Simulation summary

trigonal Sr6AgPt in P-3 | PET-OMat-S (machine-learned potential) | bulk elastic modulus 17 GPa
tetragonal YIrAl6 in P4/mmm | r²SCAN | E_f -0.55 eV/atom
tetragonal Ta7Ni in I4/mmm | PBEsol+DMFT | maximum long-time d-shell magnetic moment in the paramagnetic phase 0.042 Bohr magnetons | largest instantaneous d-shell magnetic moment 1.083 Bohr magnetons | ratio of the quasiparticle effective mass to the band mass 1.025
rhombohedral RbK2Cu3Sb2 in R-3m, on the lattice of RbK2Cu3As2 | PET-MAD-S 1.6 (machine-learned potential) | Hill-averaged shear modulus G_H 15.54 GPa | isotropic Young's modulus in the Voigt–Reuss–Hill (VRH) scheme 41.31 GPa | c11 54.45 GPa | c12 33.49 GPa | c13 28.88 GPa | c33 72.15 GPa
AuCuZn2 in Pmmn | PET-OMat-S (machine-learned potential) (remark: without LO-TO splitting) | top zone-centre optical mode 197 1/cm
tetragonal Ce2HfN2S2 in I4/mmm | HSE06 | highest spin magnetic moment among all atomic sites 0.977 Bohr magnetons
rhombohedral Zr4CuZnGa2 in R-3m | r²SCAN | E_f -0.40 eV/atom
orthorhombic Au4MnGa in Cmmm | PBEsol | V/N 16.2 Å³ per atom
NaZnI3 in C2/m | evGW0@r2SCAN | calculated energy band gap 4.42 eV
NbCu2 in Fd-3m | r2SCAN+SOC (remark: doubtful: the run may have ended in a false, metastable or unconverged electronic or spin state) | N(E) within ~0.2 eV of E_F 1.576 states/eV per atom | highest spin magnetic moment among all atomic sites 0.001 Bohr magnetons
Mg2SeS in P-4m2, -3% uniaxial strain along [100], other dimensions held | DD-r2SCANH | calculated minimum vertical band gap 4.691 eV
cubic perovskite SrHfO3, started as Pm-3m | PBEsol | E_f -3.47 eV/atom [observed: SrHfO3 (monoclinic): formation enthalpy -1827 kJ/mol]